| Compound | Space group | System | Method | Remark | Result |
|---|---|---|---|---|---|
| Pb2ZrHfO6 | P4/mmm | - | PBE | doubtful: it includes the strain energy of another functional's geometry | formation enthalpy -2.52 eV/atom |
| TiN | P-6m2, no. 187 | - | PBE | - | net spin moment 0.24 μ_B/atom |
| TlInSeTe | Ima2, no. 46 | biaxially strained by +2% in the (010) plane | PBEsol | - | hole eff. mass (directional harmonic avg.) 0.337 mₑ; strain energy per atom 3.464 meV per atom; average of the two in-plane principal stresses (tension taken as positive) 1.031 GPa |
| BN | - | freestanding sheet, uniaxial Δa/a0 = +2.4% at fixed transverse dimensions, with a the shortest lattice vector | r²SCAN | - | valence band maximum below the vacuum level 6.09 eV |
| CdMg2ZnS3Se | Cm | +2.4% biaxial strain in the (001) plane, other dimensions held | PBEsol | - | calculated band gap Eg 1.78 eV |
| ordered Rb0.5Na0.5LiO | Pmn21, no. 31 | +2.4% strain along [001], no Poisson relaxation | PBEsol | - | ⟨dNN⟩ 2.102 Å; shortest Na–neighbor distance in the first coordination shell 2.247 Å; longest Na bond length in the first coordination shell 2.496 Å |
| ordered WHfS3.5Se0.5 | Pm, no. 6 | - | PBE+D3(BJ) | - | calculated band gap Eg 0.00 eV |
| YLu3Ni4Sb4 | P-43m, no. 215 | pressurized to 12 GPa | r²SCAN | - | unit-cell parameter a 6.058 Å; density ρ 9.973 g/cm^3; ⟨dNN⟩ 2.617 Å; shortest Lu–neighbor distance in the first coordination shell 2.617 Å; longest Lu bond length in the first coordination shell 2.617 Å; relative volume variation -8.983 % |
| ZrRuN2 | R-3m | -1.5% uniaxial strain along [11-20] | SevenNet-0+D3(BJ) (machine-learned potential) | - | strain energy per atom 0.010 meV per atom; uniaxial stress σ (positive in tension) 0.252 GPa |
| La2Hg | P63/mmc, no. 194 | with the lattice vectors of La2In | LAK | - | average DOS within approximately ±0.2 eV of the Fermi level 1.234 states/eV per atom |
| ordered Ge0.1Si0.9 | Cm, no. 8 | pressurized to 1.5 GPa | LDA | - | me* 0.26 mₑ |
| Zn2PH | P-6m2, no. 187 | pressurized to 6 GPa | LDA | - | average DOS within approximately ±0.2 eV of the Fermi level 0.081 states/eV per atom |
| LiAg3 | P63/mmc | +1% biaxial strain in the (0001) plane | PBE | - | density of states at the Fermi energy 0.308 states/eV per atom; strain energy per atom 1.689 meV per atom; average of the two in-plane principal stresses (tension taken as positive) 1.380 GPa |
| Ca4Fe2O7 | Cmce, no. 64 | - | PBE+U | - | max. atomic spin moment ms 4.150 Bohr magnetons |
| Ga2AlPAs2 | P3m1 | -0.75% biaxial strain in the (11-20) plane | PBEsol | without LO-TO splitting | highest optical phonon frequency at Γ 418 cm^-1 |
| Ga6Te3Se2S | - | freestanding sheet | PBE+D3(BJ) | - | ⟨dNN⟩ 2.497 Å; thickness between the outermost atoms 14.20 Å; unit-cell parameter a 3.929 Å; cell length b 10.12 Å; average of the 4 shortest interatomic distances from the Ga site 2.550 Å |